Simulation summary

Within GGA-PBE, a (100)-oriented PtNi5 surface (Cmmm) (5.4 Å slab) is found to have an average nearest-neighbor distance of 2.467 Å, a film thickness measured between the outermost atomic centers of 3.679 Å and a minimum interatomic distance of 2.428 Å. a (11-20)-oriented TiAl4 surface (R-3m) (7.3 Å slab) was studied in GGA-PBE, where its average nearest-neighbor distance equals 2.748 Å, its film thickness measured between the outermost atomic centers equals 5.605 Å and its minimum interatomic distance equals 2.734 Å. a (010)-oriented ordered Ge0.5Si0.5O2 surface (Cmmm) (12.3 Å slab) was studied in GGA-PBEsol, where its average nearest-neighbor distance equals 1.805 Å, its film thickness measured between the outermost atomic centers equals 11.65 Å and its minimum interatomic distance equals 1.708 Å. Within GGA-PBEsol, a (10-10)-oriented CV2 surface (P-3m1) (12.4 Å slab) is found to have an average nearest-neighbor distance of 1.992 Å, a film thickness measured between the outermost atomic centers of 11.04 Å and a minimum interatomic distance of 1.945 Å. Within GGA-PBEsol, the (110) surface of tetrataenite (NiFe) (8.7 Å slab) is found to have an average nearest-neighbor distance of 2.440 Å, a film thickness measured between the outermost atomic centers of 6.972 Å and a minimum interatomic distance of 2.423 Å. a (10-10)-oriented AlCu surface (R-3m) (5.6 Å slab) was studied in GGA-PBE, where its average nearest-neighbor distance equals 2.522 Å, its film thickness measured between the outermost atomic centers equals 4.789 Å and its minimum interatomic distance equals 2.473 Å. A sheet of VNbAs2Br2 (Cm) (2 layers) was studied in PBE+D3(BJ), where its average nearest-neighbor distance equals 2.533 Å, its vertical distance between the top and bottom atoms equals 9.764 Å and its avg. interlayer spacing equals 6.327 Å. Within GGA-PBEsol, a (110)-oriented L10 PdNi surface (11.3 Å slab) is found to have an average nearest-neighbor distance of 2.547 Å, a film thickness measured between the outermost atomic centers of 9.487 Å and a minimum interatomic distance of 2.489 Å. Within GGA-PBEsol, a (10-10)-oriented NiAs-type ZrTe surface (P63/mmc) (9.6 Å slab) is found to have an average nearest-neighbor distance of 2.800 Å, a film thickness measured between the outermost atomic centers of 8.604 Å and a minimum interatomic distance of 2.720 Å. Within GGA-PBE, a (001)-oriented NiAl4 surface (I4/m) (7.7 Å slab) is found to have an average nearest-neighbor distance of 2.470 Å, a film thickness measured between the outermost atomic centers of 6.777 Å and a minimum interatomic distance of 2.416 Å. Within GGA-PBEsol, the (001) surface of Pd4Se (P-421c) (11.3 Å film) is found to have an average nearest-neighbor distance of 2.445 Å, a film thickness measured between the outermost atomic centers of 9.763 Å and a minimum interatomic distance of 2.412 Å. The (11-20) surface of Co2Ni3Cu2 (R3m) (6.2 Å film) was studied in GGA-PBE, where its average nearest-neighbor distance equals 2.404 Å, its film thickness measured between the outermost atomic centers equals 5.034 Å and its minimum interatomic distance equals 2.320 Å. a (100)-oriented Ba3Ge2 surface (P43212) (6.2 Å slab) was studied in GGA-PBEsol, where its average nearest-neighbor distance equals 3.024 Å, its film thickness measured between the outermost atomic centers equals 4.061 Å and its minimum interatomic distance equals 2.621 Å. Within GGA-PBEsol, the (010) surface of Zr6CN5 (Cmmm) (13.7 Å film) is found to have an average nearest-neighbor distance of 2.235 Å, a film thickness measured between the outermost atomic centers of 11.50 Å and a minimum interatomic distance of 2.128 Å. a (11-20)-oriented CoNiAs2 surface (P-3m1) (3.6 Å slab) was studied in GGA-PBE, where its average nearest-neighbor distance equals 2.324 Å, its film thickness measured between the outermost atomic centers equals 2.390 Å and its minimum interatomic distance equals 2.312 Å. A free-standing 2D crystal of monoclinic GaTe (C2/m) (1 monolayer) was studied in r²SCAN+D3(BJ), where its average nearest-neighbor distance equals 2.540 Å, its vertical distance between the top and bottom atoms equals 5.400 Å, its unit-cell parameter a equals 4.084 Å and its b-axis length equals 23.46 Å. a (110)-oriented WMoN surface (P2/m) (9.9 Å slab) was studied in GGA-PBE, where its average nearest-neighbor distance equals 2.107 Å, its film thickness measured between the outermost atomic centers equals 8.121 Å and its minimum interatomic distance equals 2.052 Å. Within GGA-PBEsol, a (11-20)-oriented MnCoNi surface (P3m1) (4.9 Å slab) (remark: doubtful) is found to have an average nearest-neighbor distance of 2.360 Å, a film thickness measured between the outermost atomic centers of 3.729 Å and a minimum interatomic distance of 2.349 Å. The (11-20) surface of PbSi3C4 (P3m1) (6.5 Å film) was studied in GGA-PBEsol, where its average nearest-neighbor distance equals 1.819 Å, its film thickness measured between the outermost atomic centers equals 6.669 Å and its minimum interatomic distance equals 1.414 Å. Within GGA-PBE, a (110)-oriented TiGeSi surface (F222) (4.3 Å slab) is found to have an average nearest-neighbor distance of 2.523 Å, a film thickness measured between the outermost atomic centers of 3.301 Å and a minimum interatomic distance of 2.511 Å. a (100)-oriented PdNiGeSi surface (Pmn21) (8.4 Å slab) was studied in GGA-PBE, where its average nearest-neighbor distance equals 2.355 Å, its film thickness measured between the outermost atomic centers equals 6.841 Å and its minimum interatomic distance equals 2.223 Å. Within GGA-PBE, the (100) surface of MoCoSi (Pnma) (6.0 Å film) is found to have an average nearest-neighbor distance of 2.352 Å, a film thickness measured between the outermost atomic centers of 5.881 Å and a minimum interatomic distance of 2.262 Å. a (100)-oriented LaSi2NbO8 surface (I-4m2) (6.9 Å slab) was studied in GGA-PBEsol, where its average nearest-neighbor distance equals 1.730 Å, its film thickness measured between the outermost atomic centers equals 5.992 Å and its minimum interatomic distance equals 1.581 Å. A (010) thin film of FeSb2 (~13 Å thick, outermost Sb replaced by P) was studied in GGA-PBEsol, where its average nearest-neighbor distance equals 2.384 Å, its vertical distance between the top and bottom atoms equals 10.39 Å and its nearest-neighbor distance between a substituted site and the rest of the film equals 2.128 Å.